DFT results

Compound & Symmetry & System & Theory & Remark & Result \\
\hline
PbSb2O6-type O₆Sb₂Sr & - & (101̄1) surface plane, top layer O, then O and Sb & r2SCAN meta-GGA & - & shift of the outer O atoms toward the vacuum, relative to the slab midplane -0.07 Å \\
AsCu₂ & P4/nmm & (101) surface plane, top layer Cu, then Cu and As & r2SCAN meta-GGA & - & shift of the outer Cu atoms toward the vacuum, relative to the slab midplane -0.78 Å \\
tetragonal Heusler FeRh₂Sn & - & (112) surface plane, top layer FeRh2Sn, then FeRh2Sn & r2SCAN meta-GGA & - & shift of the outer Fe atoms toward the vacuum, relative to the slab midplane -0.08 Å; shift of the outer Rh atoms toward the vacuum, relative to the slab midplane -0.15 Å; shift of the outer Sn atoms toward the vacuum, relative to the slab midplane 0.23 Å \\
Ba₈O₂₂V₇ & C2/m & (001) surface plane, top layer Ba, then O & r2SCAN+U & The ionisation energy lies outside the usual range, so it may be wrong & shift of the outer Ba atoms toward the vacuum, relative to the slab midplane -0.15 Å \\
ordered In₀.₅Ga₀.₅N & Pmc2₁ & (110) surface plane, top layer InGaN₂, then InGaN₂ & r2SCAN meta-GGA & - & shift of the outer Ga atoms toward the vacuum, relative to the slab midplane -0.37 Å; shift of the outer In atoms toward the vacuum, relative to the slab midplane -0.14 Å \\
Bi₃O₅ & P1̄ & (010) surface plane, top layer Bi, then Bi, O and 2 O & r2SCAN meta-GGA & - & shift of the outer Bi atoms toward the vacuum, relative to the slab midplane -0.31 Å \\
ordered AlSb₀.₅As₀.₅ & I4̄2d & (110) surface plane, top layer Al, then SbAs & r2SCAN+rVV10 & - & shift of the outer Al atoms toward the vacuum, relative to the slab midplane -0.55 Å \\
K₂PtTe₂ & Immm & (001) surface plane, top layer K, then PtTe₂ & r2SCAN+rVV10 & - & shift of the outer K atoms toward the vacuum, relative to the slab midplane -0.32 Å \\
CsF₄Sb & Pbam & (110) surface plane, top layer Cs, then F & r2SCAN meta-GGA & - & shift of the outer Cs atoms toward the vacuum, relative to the slab midplane -0.29 Å \\
NbNiB2 & Pnma & (100) surface, ending in half a plane of Ni over Nb & r2SCAN meta-GGA & - & shift of the outer Ni atoms toward the vacuum, relative to the slab midplane -0.06 Å \\
Sc5S6 & C2/m & (10-1) surface, ending in Sc5S6 over Sc5S6 & r2SCAN meta-GGA & - & shift of the outer Sc atoms toward the vacuum, relative to the slab midplane -0.18 Å \\
PSi₂Ti₆ & P6̄2m & (101̄0) surface plane, top layer Ti, then Si & r2SCAN meta-GGA & - & shift of the outer Ti atoms toward the vacuum, relative to the slab midplane -0.21 Å \\
AgMg₂Sc₂ & I4/mmm & (103) surface plane, top layer half a layer of Ag, then Sc & r2SCAN meta-GGA & - & shift of the outer Ag atoms toward the vacuum, relative to the slab midplane -0.30 Å \\
CdSiN2 & I-42d & (101) surface, ending in half a plane of N over Cd & r2SCAN meta-GGA & - & shift of the outer N atoms toward the vacuum, relative to the slab midplane 0.06 Å \\
CaRh₂Si₂ & I4/mmm & (101) surface plane, top layer half a layer of Ca, then Rh & r2SCAN meta-GGA & - & shift of the outer Ca atoms toward the vacuum, relative to the slab midplane -0.13 Å \\
ZrCuSiAs-type AsLaOZn & - & (102) surface plane, top layer ZnO, then As & r2SCAN meta-GGA & - & shift of the outer O atoms toward the vacuum, relative to the slab midplane -0.09 Å; shift of the outer Zn atoms toward the vacuum, relative to the slab midplane -0.32 Å \\